DFT results

Ga4AlN2As3 (space group R3m, no. 160) / PBEsol / average volume per atom 17.6 Å³ per atom
ZrTi3Pt4Si4 (space group Pm, no. 6), neutral titanium-site vacancy (V_{Ti}) (site 1 of 3), 24-atom cell / PBEsol / electronic DOS in a window of about ±0.4 eV centered on the Fermi energy 0.536 states/eV per atom
stannite Cu2ZnSiTe4 (space group I-42m), Hg substituting for Zn, 1 in 4 / PET-OMAD-S (machine-learned potential) / substitution energy 0.51 eV
Ti4InSbN2 (space group P-6m2, no. 187) / PBEsol / average volume per atom 14.2 Å³ per atom